First-principles data

Formula & Symmetry & Theory & Bulk modulus K [GPa] \\
\hline
α-zinc phosphide & - & DFT-r2SCAN & 74 \\
Zr6BeB11 & P-62m, no. 189 & DFT-r2SCAN & 232 \\
V3W & R-3m, no. 166 & DFT-PBEsol & 228 \\
LiZnPSe4 & I-4 & r2SCAN+rVV10 & 29 \\
Zn2CrTa2O8 & P-1, no. 2 & r2SCAN+U & 127 \\
Mg3Al3N5 & R3m, no. 160 & DFT-r2SCAN & 161 \\
ZnAl4P4S & P3m1, no. 156 & DFT-r2SCAN & 87 \\
Be5O5H & Cm, no. 8 & DFT-r2SCAN & 186 \\
Ca3Zr4TaN8 & R-3m & DFT-r2SCAN & 208 \\
Mg4Pd5Sn4 & P-43m, no. 215 & DFT-PBEsol & 97 \\
SrAg6Al4Ge2O12 & Cm, no. 8 & DFT-r2SCAN & 134 \\
SrFe2O4 & P21, no. 4 & r2SCAN+U & 62 \\
BaRu3Ge2 & P6/mmm, no. 191 & DFT-r2SCAN & 143 \\
monoclinic sodium antimony disulfide & C2/c, no. 15 & r2SCAN+rVV10 & 30 \\
K3CuO2 & P41212, no. 92 & r2SCAN+U & 29 \\
Pt2MoO4 & P2/c & DFT-r2SCAN & 153 \\
trifluorosulfonium tetrafluoroborate & P213, no. 198 & r2SCAN+rVV10 & 13 \\
Cu2MgO4 & Pbcm, no. 57 & DFT-r2SCAN & 118 \\
Cu3Rh4O8 & R-3m, no. 166 & DFT-r2SCAN & 155 \\
Li3GaH & Pm-3m, no. 221 & DFT-r2SCAN & 32 \\
dicobalt phosphide & P-6, no. 174 & DFT-r2SCAN & 223 \\
MgHf3C2N2 & R-3m, no. 166 & DFT-r2SCAN & 215 \\
Na2Ca5Si4S8 & P-3m1, no. 164 & r2SCAN+rVV10 & 58 \\
Li2B & R3m & r2SCAN+rVV10 & 31 \\
Cs2K4Pd3C6 & C2/m, no. 12 & DFT-r2SCAN & 35 \\
ScWMoB6 & Pbam, no. 55 & DFT-r2SCAN & 265 \\
ScHfPS2 & P3m1, no. 156 & DFT-r2SCAN & 33 \\
alpha-titanium nitride bromide & Pmmn, no. 59 & r2SCAN+rVV10 & 49 \\
LaBiO2Te & Cmcm, no. 63 & r2SCAN+rVV10 & 77 \\
Mn2Al9C5N & P3m1 & DFT-r2SCAN & 127 \\
BiAsO & P21/m, no. 11 & DFT-r2SCAN & 53 \\
CuCd2AlSe4 & I-42m, no. 121 & r2SCAN+rVV10 & 63 \\